Cl on S's site next to interstitial H in zinc-blende ZnS (F-43m) (charge 0, C2v symmetry, local vibrational mode: the 2nd highest of 4, a bend or wag of H across its bonds to Zn and Zn) was studied in RPBE at r²SCAN's lattice, where its harmonic frequency calculated in the 64-atom host supercell with one k-point equals 849 1/cm. An unsupported nanowire of diameter 1.52 nm with its axis along [100], made of osmium monosilicide (OsSi) (Pm-3m) (42-atom Os21Si21 repeat unit) was studied in r²SCAN, where its density of states at the Fermi level equals 0.402 states/(eV atom).